Crystal & Case & Method & Remark & Result \\
\hline
diamond cubic Si & Pt at a substitutional site paired with C at a substitutional site, charge -1, Cs but nearly C3v symmetry, local vibrational mode: the 2nd highest of 2 & r2SCAN & - & isotope shift of the harmonic wavenumber (¹³C in place of ¹²C at the defect's C) -20.5 cm-1 \\
reaction ReO₃H(g) + e⁻ → H⁺(g) + ReO₃⁻(g) + e⁻ & - & CCSD(T)//ωB97X-D3(BJ) & not checked against measurements; some of this molecule's thresholds have a large triples correction & thermochemical threshold energy at 0 K 13.57 eV \\
atomic Cl adsorbed on Ru/Si-terminated CsCl-type RuSi(110) & - & detailed balance with unit sticking on rev-vdW-DF2 & this method missed its lab check on binding energies & log10 of the desorption rate constant in s⁻¹ (200 °C) -18.1; log10 of the desorption rate constant in s⁻¹ (300 °C) -12.5; log10 of the desorption rate constant in s⁻¹ (400 °C) -8.6 \\
macedonite (PbTiO₃) & N interstitial defect & HSE06 & this charge state isn't settled & distance from the N atom to its nearest neighbour, O (charge +3) 1.25 Å; distance from the N atom to its nearest neighbour, O (charge 0) 1.33 Å; distance from the N atom to its nearest neighbour, O (charge -1) 1.42 Å; distance from the N atom to its nearest neighbour, Ti (charge -3) 1.87 Å \\
amorphous Al₂O₃ with 7.2×10¹⁴ OH/cm² & HfCl4 adsorbed on a full inhibitor layer of (dimethylamino)trimethylsilane (bound by SiMe3(NMe2) + H* → SiC3H9* + C2H7N; 2.7 per nm²), supercell area 1.11 nm², p_gas = 10 Pa & transition-state theory on rev-vdW-DF2//r2SCAN+rVV10 & not checked against measurements; one patch of a glass that a learned potential made; the slab has a lower form; with estimated vibrations & log10 of the equilibrium fractional coverage by the intact molecule, ignoring reactions (250 °C) -9.7 \\
amorphous Ta30Al45N25 & melt-quenched & r2SCAN on PBEsol geometries & a learned potential made the glass & rough share of the projected density of states at the Fermi level (on Ta) 81 %; rough share of the projected density of states at the Fermi level (on Al) 11 %; rough share of the projected density of states at the Fermi level (on N) 8 % \\
silicon dangling bond with two Si neighbors and one O neighbor, near the interface between Si(001) and SiO₂ & 1.2 Å into the Si from interface 1, total charge 0, reaction: Si• + HCl → Si-Cl + H & HISS & one path at one site in one model; the released atom ends up bonded, not free; an end point may not be fully relaxed; not checked against measurements & reaction energy from separated reactants to separated products 0.15 eV \\
gas-phase protolytic ligand exchange between AlCl₃ and (CH₃)₂NNH₂ forming Al(CH₃N(CH₃)NH)Cl₂ and HCl & - & r2SCAN-D4//ωB97X-D3(BJ) & - & reaction enthalpy at 298 K 28.6 kJ/mol \\